Computed values

Formula, Symmetry, Case, Theory, Remark, P 2p core-level binding energy shift from the defect-free crystal [eV], P 2p initial-state CLS vs. defect-free bulk [eV], Final-state term of the P 2p CLS (referenced to the defect-free bulk) [eV]
zinc-blende GaP, F-43m, "Ti on Ga's site, charge +1, atom: P with 1 Ti at 2.39 Å and 3 Ga at 2.39 Å, 2.4 Å from the defect", r2SCAN ΔSCF, "such values missed their lab check, which had only other elements; one k-point can split like atoms by about 0.3 eV", 0.16, 0.19, -0.03